Simulation summary

## Mg4InSb(11-20) [No. 166], 4.8 Å film
GGA-PBEsol results
ionization potential: 3.68 eV

## WMo3Se8 [P-6m2], Sc substituting for Mo (site 2 of 2), 1 in 9
PBE+D3(BJ) results
remark: doubtful
net spin moment of the cell: 0.199 μB
largest spin moment on one atom: 0.048 μB

## W2MoS3Se3, Br dopant on a S site (site 2 of 3) in a sheet, 1 in 9
r²SCAN results
net spin moment of the cell: 1 μB
largest spin moment on one atom: 0.489 μB

## Y3AlN4 [R-3m], C substituting for N (next to 6 Y), 1 in 16
r²SCAN results
substitution energy: 4.26 eV

## Cu2InAlO4 [P-3m1], (10-10) surface, 5.3 Å film
GGA-PBEsol results
ionization potential: 5.04 eV

## CdMgZn2Te4 [No. 6]
GGA-PBEsol results
density: 5.250 g/cm³
mean distance to the nearest neighbour: 2.673 Å
lattice constant a: 7.316 Å
lattice constant b: 4.413 Å
lattice constant c: 7.621 Å
β of the conventional cell: 90.01 °

## YInSc2Ga2N6 [C2]
GGA-PBE results
volume: 11.8 Å³/atom

## HfPtSi2 [Pmc21]
MACE-MPA-0 (machine-learned potential) results
remark: doubtful: it relaxed to a cell whose proportions differ from the given one's by over 8%; without LO-TO splitting
highest zone-center phonon: 303 cm-1

## L10 NiPt(110) [No. 123], 5.7 Å film
GGA-PBEsol results
magnetic moment: 0.52 μB/atom

## face-centered tetragonal In
GGA-PBE results
remark: doubtful: the k-mesh, or the interpolation on it, may be too coarse
lattice constant a: 3.471 Å
lattice constant c: 4.559 Å
mean distance to the nearest neighbour: 3.350 Å
experiment: a = 3.25, c = 4.95 Å (A6, body-centred tetragonal cell)

## CuAgTi3TeP6O24 [No. 146]
LDA+U results
remark: doubtful: it includes the strain energy of another functional's geometry
energy of mixing from Cu2Ti3TeP6O24 and Ag2Ti3TeP6O24 in the R3 structure: 7.272 meV/atom

## In2PAs [No. 115], Si dopant on an As site, 1 in 8
SevenNet-0 (machine-learned potential) results
substitution energy: 1.04 eV

## HfTi3Si4 [No. 6], W dopant on a Hf site, 1 in 4
r²SCAN results
density of states within about 0.4 eV of the Fermi level: 0.371 states/eV per atom

## In2B2AsP3 [Pm]
r²SCAN results
formation energy: 0.05 eV/atom

## ilmenite-type NaNbO3 [R-3]
PBEsol+D3(BJ)-ATM results
shear modulus (Hill average): 43.04 GPa
Young's modulus (Hill average): 111.4 GPa
elastic constant C11: 216.0 GPa
elastic constant C12: 108.6 GPa
elastic constant C13: 37.29 GPa
elastic constant C33: 101.9 GPa

## Ga2TeSe [No. 8], 2D sheet, 1 layer
DFT-LDA results
remark: doubtful
ionization potential: 5.50 eV

## CuPt-ordered InGaP2
GGA-PBEsol results
lattice constant a: 3.999 Å
lattice constant c: 19.68 Å

## Co [Fm-3m], (001) surface, 3.5 Å film
vdW-DF-cx results
magnetic moment: 1.77 μB/atom

## InGa2AsSb2(11-20) [No. 156], 4.3 Å film
GGA-PBEsol results
ionization potential: 4.95 eV

## MgCd2Te3(11-20) [No. 156], 4.7 Å film
HSE06@PBE results
calculated band gap: 2.88 eV

## Zn7S4Se2Te [No. 160], Ga dopant on a Zn site (site 5 of 7), 1 in 21
AM05 results
remark: doubtful: it includes the strain energy of another functional's geometry
substitution energy: 1.24 eV

## Ni6MoSi6(10-11) [No. 191], 3.7 Å film
GGA-PBE results
work function: 4.71 eV

## cubic Laves phase ZrNi2, Ti dopant on a Zr site, 25% Ti
LDA (VWN) results
density of states within about 0.4 eV of the Fermi level: 1.096 states/eV per atom

## NiAs-type SnCu, neutral antisite Sn on the Cu sublattice, 32-atom cell
GGA-PBEsol results
mean outward shift of the defect site's first shell of neighbours: 0.176 Å
largest shift of a host atom: 0.218 Å